With PET-OMat-S (machine-learned potential), we obtain for a free-standing 2D crystal of ordered Mo0.5W0.5S2 (remark: doubtful: the cell and its end members may not have kept one structure) a mixing energy relative to isostructural WS2 and MoS2 sheets of -0.606 meV atom⁻¹.

Calculations on a free-standing 2D crystal of ordered Mo0.75W0.25S2 with PET-OMat-S (machine-learned potential) (remark: doubtful: the cell and its end members may not have kept one structure) yield a mixing energy relative to isostructural WS2 and MoS2 sheets of -0.525 meV atom⁻¹.